Calculated properties

PET-MAD-S 1.6 (machine-learned potential) run on Pb2NI (space group R-3m) finished: ΔH_f = 0.0 eV per atom
vdW-DF-cx run on Ba2SrPb3O9 (space group Pm) (remark: doubtful: it includes the strain energy of another functional's geometry) finished: ΔH_f = -1.9 eV per atom
PBE+U run on Sr3CoO4F (space group I4/mcm) finished: ΔH_f = -2.8 eV per atom
AM05 run on ordered Hf0.5Ti0.5Si (space group Pmm2) (remark: doubtful: it includes the strain energy of another functional's geometry) finished: ΔH_f = -0.6 eV per atom
PBE+D3 run on In7P5As2 (space group Imm2), Imm2-type order, 43% pairs of dissimilar atoms finished: ΔH_f = -0.3 eV per atom
GGA-PBEsol run on NaSbTe2 (space group P4/mmm) finished: ΔH_f = -0.3 eV per atom
MACE-MPA-0 (machine-learned potential) run on AuAg9InSn (space group Pm) finished: ΔH_f = 0.0 eV per atom
GGA-PBEsol run on Ga3PAs2 (space group P3m1) finished: ΔH_f = -0.3 eV per atom